Calculated properties

According to r2SCAN+rVV10, the reaction N-H* + Ru(acac)3 → N-Ru(acac)2* + Hacac (Ru(acac)3 = tris(acetylacetonato)ruthenium) at a full inhibitor layer of acetic acid (bound by AcOH + NH2* → C2H3O2* + NH3; 4.3 per nm²) on a-Si$_{3}$N$_{4}$ slab terminated by NH$_{2}$ (4.3 nm⁻²) and NH (4.3 nm⁻²) (cell footprint 1.16 nm²) (remark: not checked against measurements; crowded by its periodic images; from a constrained structure, not a true saddle; its edge-sharing tetrahedra may be unusually reactive; one patch of a glass that a learned potential made; the slab has a lower form) has an activation energy E$_{a}$ referenced to the adsorbed state of 3.81 eV. At the HSE06-D3(BJ)//r2SCAN+rVV10 with a ωB97M-V cluster correction level, the reaction SiHCl3(g) → SiHCl2* + Cl* (dissociative adsorption) at the two atoms of one dimer (bare Si and bare Si) on Si$_{0.75}$Ge$_{0.25}$(001)-(2×1):H, with the reaction site excluded from the H coverage (cell cross-section 2.41 nm² parallel to the surface) (remark: r2SCAN+rVV10 missed its lab check on barriers; one random arrangement of the alloy) shows an E$_{a}$ (relative to the adsorbed state) of 0.21 eV, a relative energy of the transition state (zero = separated reactants) of -0.28 eV, a reverse activation barrier E$_{a}$(rev) of 2.30 eV and an overall barrier height, largest energy difference between any state and a later, higher one of 0.21 eV. At the r2SCAN+rVV10 level, the etch step *RuO2 + *O → RuO3(g) (the Ru is an adatom, and takes O from the terrace) on Ru(0001) with 1.0×10¹⁴ O/cm² on its terrace (simulation cell with a 1.01 nm² cross-section parallel to the surface) (remark: not checked against measurements; a higher saddle may lie on the way) shows an energy barrier of 1.20 eV, a reverse activation energy from the adsorbed products of 0.04 eV and an overall activation energy with desorption included, taken as the largest climb from any state to a later one of 6.19 eV. At the HSE06-D3(BJ)//r2SCAN+rVV10 with a CCSD(T) cluster correction level, the reaction H* + H* → H2(g) (recombinative desorption) at the two atoms of one dimer (Si-H and Si-H) on biaxially strained H-covered Si(001)-(2×1), ε = +1.5% (cell cross-section 2.44 nm² parallel to the surface) (remark: r2SCAN+rVV10 missed its lab check on barriers) shows an activation energy E$_{a}$ of 2.87 eV and a reverse activation energy from the adsorbed products of 0.74 eV. According to ωB97M-V//r2SCAN+rVV10, the reaction Ru(EtCp)* + H2 → RuH* + EtCpH on methylated amorphous SiO2 (a model of SiOCH), with 2.8 Si-CH3 and 1.4 OH per nm², carrying the product of O-H* + Ru(EtCp)(dmpd) → O-Ru(EtCp)* + Hdmpd (1.45 nm² cell) (remark: not checked against measurements; from a constrained structure, not a true saddle; one patch of a glass that a learned potential made; the precursor's own reaction is doubtful; the slab may have a lower form) has an activation energy E$_{a}$ referenced to the adsorbed state of 0.96 eV and a ΔE$_{TS}$ (vs. separated reactants) of 0.49 eV. According to HSE06-D3(BJ)//r2SCAN+rVV10, the reaction O-H* + HfCl4 → O-HfCl3* + HCl on OH-terminated a-WO$_{3}$ (4.1 OH/nm²) as a model for tungsten native oxide (cell footprint 1.46 nm²) (remark: r2SCAN+rVV10 missed its lab check on barriers; one patch of a glass that a learned potential made) has an activation energy E$_{a}$ referenced to the adsorbed state of 0.51 eV and a ΔE$_{TS}$ (vs. separated reactants) of -0.86 eV. At the optB88-vdW//r2SCAN+rVV10 level, the reaction Ru(tmm)(CO)3 → RuC7H6O3* (in which its C bonds to the surface's N; Ru(tmm)(CO)3 = tricarbonyl(trimethylenemethane)ruthenium) on clean TiN (100) facet (cell footprint 1.16 nm²) (remark: r2SCAN+rVV10 missed its lab check on barriers) shows an activation energy E$_{a}$ referenced to the adsorbed state of 0.59 eV and a ΔE$_{TS}$ (vs. separated reactants) of -0.67 eV. According to rev-vdW-DF2//r2SCAN+rVV10, the reaction BuSH → C4H9S* + H* (BuSH = butanethiol) on clean Mo(110) (cell footprint 1.12 nm²) (remark: r2SCAN+rVV10 missed its lab check on barriers) has an activation energy E$_{a}$ referenced to the adsorbed state of 0.16 eV and a ΔE$_{TS}$ (vs. separated reactants) of -1.70 eV. At the ωB97M-V//r2SCAN+rVV10 level, the reaction O-H* + HfCp(NMe2)3 → O-Hf(C5H5)(NMe2)2* + HNMe2 (first ligand exchange) on hydroxylated m-HfO$_{2}$(-111), OH_t = 2.3 nm⁻² and OH_br = 2.3 nm⁻² (t = terminal, br = bridging) (cell cross-section 1.31 nm² parallel to the surface) (remark: r2SCAN+rVV10 missed its lab check on barriers; a barrierless path may exist; a higher saddle may lie on the way; a lower path may exist) shows an E$_{a}$ (relative to the adsorbed state) of 0.07 eV and a relative energy of the transition state (zero = separated reactants) of -1.44 eV. At the RPBE//r2SCAN+rVV10 level, the reaction N-H* + N-Hf(NH2)3* → (N)2Hf(NH2)2* + NH3 (condensation; following N-H* + HfCl4 → N-HfCl3* + HCl and then N-HfCl3* + NH3 → N-HfCl2(NH2)* + HCl and then N-HfCl2(NH2)* + NH3 → N-HfCl(NH2)2* + HCl and then N-HfCl(NH2)2* + NH3 → N-Hf(NH2)3* + HCl; the grafted Hf is bonded to one NH and one NH2 of the surface) on AlN (10-10) surface, NH$_{2}$:Al = 1:1 and H:N = 1:1 in the top layer, NH$_{2}$ on Al and H on N (cell cross-section 0.93 nm² parallel to the surface) (remark: not checked against measurements) shows an activation energy E$_{a}$ of 0.62 eV, a reverse activation energy from the adsorbed products of 0.30 eV and an overall reaction barrier, maximum energy rise from any state to a subsequent state, including product desorption of 0.94 eV. At the PBE0-D3(BJ) on r2SCAN+rVV10 geometries level, the reaction Al-O + HBr → Al-Br + H-O of one molecule with one Al-O bond in Al$_{2}$O$_{3}$ (amorphous) (for one representative 1.74 Å Al–O bond, attacked Al coordinated by 4 O, leaving O by 3 Al, at 114° and 116° to the breaking bond) (remark: barely checked against measurements; a learned potential made the glass; other bonds change too; probably about 0.2 eV too low, to judge by coupled cluster on molecules; the search is unsure in glasses with a metal; the highest of 2 saddles; includes the molecule's move from another atom, where it may react more easily; the attacked bond doesn't fully break; a higher saddle may lie on the way; the search may have missed a lower form) shows a transition-state energy above the molecule's lowest state beside the bond of 1.13 eV. According to r2SCAN+rVV10, the reaction GeH2(g) + Cl* → GeH2Cl* (insertion in a surface bond) at a surface Ge atom on chlorine-terminated Ge(111) surface (cell cross-section 1.25 nm² parallel to the surface) (remark: not checked against measurements; other bonds change too; the saddle may be that of another motion) has an E$_{a}$ (relative to the adsorbed state) of 0.36 eV, a relative energy of the transition state (zero = separated reactants) of -0.59 eV and a reverse activation barrier E$_{a}$(rev) of 1.77 eV. According to HSE06-D3(BJ)//r2SCAN+rVV10, the reaction MoOCl4 → MoOCl3* + Cl* on a-TiO$_{2}$ slab with 4.1 surface OH per nm² (cell footprint 1.46 nm²) (remark: r2SCAN+rVV10 missed its lab check on barriers; a lower path may exist; one patch of a glass that a learned potential made) has an activation energy E$_{a}$ referenced to the adsorbed state of 0.53 eV and a ΔE$_{TS}$ (vs. separated reactants) of -0.82 eV. At the optB88-vdW//r2SCAN+rVV10 level, the reaction RuO4 → RuO4* (between the inhibitors) at a full inhibitor layer of benzotriazole (bound by benzotriazole → C6H4N3* + ½ H2; 4.7 per nm²) on clean Cu(111) (cell footprint 1.48 nm²) (remark: not checked against measurements; the adsorbed precursor is ionized, so this holds only at about one per cell; the inhibitors move aside, over an unknown barrier; the top may be a constrained point on the way into the layer) shows an activation energy E$_{a}$ referenced to the adsorbed state of 1.59 eV. According to rev-vdW-DF2//r2SCAN+rVV10, the reaction O-H* + SiMe3(NMe2) → O-SiMe3* + HNMe2 (first ligand exchange) on Si0.5Ge0.5(100), with OH on each dimer's Si and H on its Ge, on alternate sides of the row (cell cross-section 1.22 nm² parallel to the surface) (remark: r2SCAN+rVV10 missed its lab check on barriers; one random arrangement of the alloy) has an E$_{a}$ (relative to the adsorbed state) of 0.46 eV, a relative energy of the transition state (zero = separated reactants) of -0.35 eV and a reverse activation energy from the adsorbed products of 0.90 eV. According to HSE06-D3(BJ)//r2SCAN+rVV10, the reaction Ge2H6(g) → GeH3* + GeH3* (dissociative adsorption) at the two atoms of one dimer (bare Si and bare Si) on Si(001) 2×1 surface, H-terminated away from the reaction site, with one As atom immediately beneath the site (cell cross-section 2.36 nm² parallel to the surface) (remark: r2SCAN+rVV10 missed its lab check on barriers) has an E$_{a}$ (relative to the adsorbed state) of 0.83 eV, a relative energy of the transition state (zero = separated reactants) of 0.19 eV and an overall barrier height, largest energy difference between any state and a later, higher one of 0.83 eV.